Simulation summary

vanadium tin platinum selenide (V2SnPt2Se10) [Cm], ultrathin sheet, 1L / r²SCAN+D3(BJ) / average distance from each atom to its closest neighbor: 2.504 Å / vertical height h between the lowest and highest atoms: 3.208 Å / unit-cell parameter a: 3.584 Å / unit-cell edge length b: 31.43 Å
intermetallic RuNi3Cu2 [P3m1], (11-20)-oriented surface, 7.6 Å thick film / HSE06 / density of states N(E) averaged over approximately EF ± 0.2 eV: 0.339 states/eV per atom / spin polarization P close to the Fermi level: -3.76 % / maximum local spin moment: 1.054 μB